Computed values

- tantalum (Im-3m), one chlorine atom captured by a single vacancy, equilibrium vacancies, 1 bar Cl2, compound formation excluded: RPBE on rescaled r2SCAN geometries (remark: not checked against measurements) log10 of the chlorine solubility (atoms per host atom) at 100 °C -29.7, log10 of the chlorine solubility (atoms per host atom) at 400 °C -18.1, log10 of the chlorine solubility (atoms per host atom) at 800 °C -12.7
- ditantalum nitride (P-31m), interstitial Cl atom, Cl on the N site with the host atom pushed off it, p(Cl2) = 1 bar, assuming no compound formation: RPBE on rescaled r2SCAN geometries (remark: not checked against measurements; the lowest interstitial has a host atom off its site, which may take a high barrier to reach) log10 of the chlorine solubility (atoms per host atom) at 100 °C -82.5, log10 of the chlorine solubility (atoms per host atom) at 400 °C -48.1, log10 of the chlorine solubility (atoms per host atom) at 800 °C -32.1
- Mo (Im-3m), Cl trapped at a vacancy, vacancies in equilibrium, under 1 bar each of HCl and H2, if no compound forms: r2SCAN (remark: not checked against measurements) log10 of the chlorine solubility (atoms per host atom) at 100 °C -60.1, log10 of the chlorine solubility (atoms per host atom) at 400 °C -35.1, log10 of the chlorine solubility (atoms per host atom) at 800 °C -23.4
- palladium (Fm-3m), one chlorine atom captured by a single vacancy, vacancies in thermal equilibrium, HCl and H2 partial pressures of 1 bar each, neglecting compound formation: r2SCAN (remark: not checked against measurements; run without spin, though r2SCAN would give the crystal moments) log10 of the chlorine solubility (atoms per host atom) at 100 °C -32.8, log10 of the chlorine solubility (atoms per host atom) at 400 °C -19.6, log10 of the chlorine solubility (atoms per host atom) at 800 °C -13.4